Calculated properties

Compound, Case, Method, Remark, Result
"HfO2(-111) (monoclinic, clean surface)", "surface O atom (bonded to 3 Hf, and to Ta of the adsorbate; 1.0 Å below the adsorbate-free surface's top heavy atom; one of 2 alike) beside reacted TaF5 (split into F4Ta (on Hf and O) and F (on Hf)), areal coverage of 0.76 per square nanometer", HSE06 ΔSCF on r²SCAN+rVV10 geometries, "its lab check passed, but had no case like this; other products may be lower", "O 1s core-level binding energy (CLBE, from the surface's pre-adsorption vacuum level, aligned to one measured peak) 535.55 eV; O 1s CLS relative to the substrate component 0.07 eV"
pristine iridium (111) substrate, "O atom (in C2CoNO3; bonded to C; O-C 1.14 Å) of reacted Co(CO)3(NO) (split into C2CoNO3 (on Ir) and CO (on Ir)), areal coverage of 0.98 per square nanometer", PBEsol ΔSCF on r²SCAN+rVV10 geometries, "its lab check passed, but had no case like this; other products may be lower; a charge-transfer final state, so the main line may lie higher", "binding energy of the O 1s photoemission line (zero at the Fermi level, calibrated using one measured line) 532.18 eV"
β-phase Ga2O3 (010) facet with a hydroxyl layer of 5.8 terminally bound and 5.8 bridge-bonded OH per nm², "surface O atom (bonded to H and Ga, and to Mg of the adsorbate; 0.2 Å below the adsorbate-free surface's top heavy atom; one of 2 alike) beside the adsorbed product of the step O-H* + MgCp2 → O-Mg(C5H5)* + CpH, areal coverage of 0.73 per square nanometer", PBEsol ΔSCF on r²SCAN+rVV10 geometries, "its lab check passed, but had no case like this; the product may have lower forms", "O 1s core-level binding energy (CLBE, from the surface's pre-adsorption vacuum level, aligned to one measured peak) 536.99 eV; O 1s CLS relative to the substrate component 1.22 eV"
"TiO2(101) (anatase, clean surface)", "surface O atom (bonded to 2 Ti, and to Hf of the adsorbate; level with the adsorbate-free surface's top heavy atom; one of 2 alike) beside intact adsorbed HfCl4, areal coverage of 0.86 per square nanometer", r²SCAN ΔSCF on r²SCAN+rVV10 geometries, "its lab check passed, but had no case like this", "O 1s core-level binding energy (CLBE, from the surface's pre-adsorption vacuum level, aligned to one measured peak) 535.78 eV; O 1s CLS relative to the substrate component 0.20 eV; initial-state part of BE(O 1s) − BE(substrate O 1s) -0.04 eV; relaxation contribution to the O 1s chemical shift with respect to the substrate peak 0.24 eV"
pristine molybdenum (110) substrate, "O atom (bonded to C and Hf, and to Mo of the surface; one of 3 alike) of intact adsorbed Hf(OiPr)4, areal coverage of 0.65 per square nanometer", PBEsol ΔSCF on r²SCAN+rVV10 geometries, "its lab check passed, but had no case like this", "binding energy of the O 1s photoemission line (zero at the Fermi level, calibrated using one measured line) 531.49 eV"
1 ML H(fcc)/Ru(0001), "O atom (in C8H21HfO4; bonded to C and Hf; O-C 1.40 Å, O-Hf 1.91 Å) of reacted Hf(OEt)4 (turned into C8H21HfO4 (with H from the slab, on Ru)), areal coverage of 0.63 per square nanometer", PBEsol ΔSCF on r²SCAN+rVV10 geometries, "its lab check passed, but had no case like this; other products may be lower", "binding energy of the O 1s photoemission line (zero at the Fermi level, calibrated using one measured line) 530.95 eV"
α-cristobalite SiO2(101) with 2.4 OSiMe3 and 2.4 OH per nm², "O atom (in a molecule with no bond to the surface; bonded to H and C; donating an H bond to O) of intact adsorbed CF3COOH, coverage 0.61 per nm²", r²SCAN ΔSCF on r²SCAN+rVV10 geometries, "its lab check passed, but had no case like this; one of several forms of this termination; at best metastable, as a reacted form is lower", "O 1s core-level binding energy (CLBE, from the surface's pre-adsorption vacuum level, aligned to one measured peak) 539.28 eV; O 1s CLS relative to the substrate component 2.01 eV; initial-state part of BE(O 1s) − BE(substrate O 1s) 1.73 eV; relaxation contribution to the O 1s chemical shift with respect to the substrate peak 0.28 eV"
"hydroxylated monoclinic ZrO2(001), with 7.5 bridging OH per nm²", "surface O atom (bonded to 2 Zr, and to Al of the adsorbate; 0.6 Å below the adsorbate-free surface's top heavy atom) beside the adsorbed product of the step O-H* + AlCl3 → O-AlCl2* + HCl, coverage 0.93 per nm²", PBEsol ΔSCF on r²SCAN+rVV10 geometries, "its lab check passed, but had no case like this; the product may have lower forms", "O 1s core-level binding energy (CLBE, from the surface's pre-adsorption vacuum level, aligned to one measured peak) 535.16 eV; O 1s CLS relative to the substrate component 0.02 eV"
"hydroxylated bixbyite Y2O3(111), with 3.1 bridging OH per nm²", "surface O atom (bonded to 3 Y, and to Hf of the adsorbate; 0.6 Å below the adsorbate-free surface's top heavy atom; one of 3 alike) beside reacted HfCl4 (split into Cl3Hf (on O and Y) and Cl (on Y)), coverage 0.52 per nm²", HSE06 ΔSCF on r²SCAN+rVV10 geometries, "its lab check passed, but had no case like this; other products may be lower", "O 1s core-level binding energy (CLBE, from the surface's pre-adsorption vacuum level, aligned to one measured peak) 533.55 eV; O 1s CLS relative to the substrate component 0.75 eV"
"(OH + H)/Ge(100)-(2×1) (one pair per dimer, all OH on one side of the row)", "surface O atom (bonded to H and Ge, and to Ga of the adsorbate; 0.1 Å below the adsorbate-free surface's top heavy atom) beside the adsorbed product of the step O-H* + GaMe3 → O-GaMe2* + CH4, areal coverage of 0.78 per square nanometer", PBEsol ΔSCF on r²SCAN+rVV10 geometries, "its lab check passed, but had no case like this; the product may have lower forms", "O 1s core-level binding energy (CLBE, from the surface's pre-adsorption vacuum level, aligned to one measured peak) 536.86 eV"
pristine aluminum (111) substrate, "O atom (in CO; bonded to C; O-C 1.21 Å) of the adsorbed product of the step Co(C5H5)(CO)* → Co(C5H5)* + CO* (earlier: CoCp(CO)2 dissociates at its bond to CO), areal coverage of 0.91 per square nanometer", PBEsol ΔSCF on r²SCAN+rVV10 geometries, "its lab check passed, but had no case like this; the product may have lower forms", "binding energy of the O 1s photoemission line (zero at the Fermi level, calibrated using one measured line) 530.35 eV"
Si0.5Ge0.5(100)-(2×1) with the dangling bond of every dimer atom saturated by one H, "O atom (in CH3O; bonded to C, and to Si of the surface) of reacted HCHO (turned into CH3O (with H from the slab, on Si)), areal coverage of 0.82 per square nanometer", HSE06 ΔSCF on r²SCAN+rVV10 geometries, one random arrangement of the alloy; other products may be lower, "O 1s core-level binding energy (CLBE, from the surface's pre-adsorption vacuum level, aligned to one measured peak) 536.34 eV"
a-InGaZnO4 functionalized with OH at 6.9 groups/nm², "surface O atom (bonded to Ga and In, and to Hf of the adsorbate; 0.4 Å below the adsorbate-free surface's top heavy atom) beside the adsorbed product of the step O-H* + O-Hf(NEtMe)3* → (O)2Hf(NEtMe)2* + HNEtMe (earlier: Hf(NEtMe)4 binds at O-H and loses NEtMe as HNEtMe), areal coverage of 0.86 per square nanometer", HSE06 ΔSCF on r²SCAN+rVV10 geometries, "its lab check passed, but had no case like this; one small patch, and a learned potential made the glass; the surface is metastable, as it has a lower form; the product may have lower forms", "O 1s core-level binding energy (CLBE, from the surface's pre-adsorption vacuum level, aligned to one measured peak) 535.22 eV; O 1s CLS relative to the substrate component 0.69 eV"
"metal-insulator-metal stack (amorphous SiO2, Mo(110) electrodes, O excess of 1.8 atoms/nm²)", O atom (bonded to 1 Si at 1.61 Å and 1 Ti at 1.89 Å with an angle of 99°; bonded to the added Ti; 3.3 Å into the amorphous SiO2 from the electrode's outer plane) at Ti on Si's site (2.5 Å into the amorphous SiO2 from the electrode's outer plane) in a stack, r²SCAN ΔSCF, "atoms' shifts narrowly missed their lab check; one small model of the interface; the stack has a lower, rebuilt form; includes a wider rearrangement of the stack; a final state screened by an electron from the metal, up to 1 eV under the poorly screened one; the oxide's binding energies are probably too high", "O 1s CEBE (zero at E_F, scale calibrated to one measured line) 530.49 eV"
"amorphous Si2N2O with 1.7 NH2, 3.4 OH and 3.4 NH per nm²", "surface O atom (bonded to Si, and to Al of the adsorbate; accepting an H bond from N; 0.4 Å below the adsorbate-free surface's top heavy atom) beside intact adsorbed AlCl3, coverage 0.85 per nm²", PBEsol ΔSCF on r²SCAN+rVV10 geometries, "its lab check passed, but had no case like this; one small patch, and a learned potential made the glass; the surface is metastable, as it has a lower form; a bond of the surface opens", "O 1s core-level binding energy (CLBE, from the surface's pre-adsorption vacuum level, aligned to one measured peak) 535.85 eV; O 1s CLS relative to the substrate component -0.49 eV"
"hydroxylated rutile SnO2(110), with 4.7 terminal OH and 4.7 bridging OH per nm²", "surface O atom (bonded to H and Sn, and to In of the adsorbate; donating an H bond to O; 0.1 Å above the adsorbate-free surface's top heavy atom) beside the adsorbed product of the step O-InMe2* + H2O → O-InMe(OH)* + CH4 (earlier: InMe3 binds at O-H and loses Me as CH4), coverage 0.78 per nm²", HSE06 ΔSCF on r²SCAN+rVV10 geometries, "its lab check passed, but had no case like this; the product may have lower forms", "O 1s core-level binding energy (CLBE, from the surface's pre-adsorption vacuum level, aligned to one measured peak) 537.43 eV; O 1s CLS relative to the substrate component 1.40 eV"